Computed values

| formula | space group | case | functional | remark | equilibrium activation energy of diffusion by W vacancies, from its most stable site (W-rich) [eV] | equilibrium activation energy of diffusion by W vacancies, from its most stable site (C-rich) [eV] |
|---|---|---|---|---|---|---|
| hexagonal tungsten carbide (WC) | P-6m2 | Sn in solid solution, chemical-potential range limited by precipitation of the pure elements or by vacancies forming spontaneously, without other compounds as competing phases | optB86b-vdW on r2SCAN geometries | the same calculation in r2SCAN missed its lab check | 9.79 | 9.30 |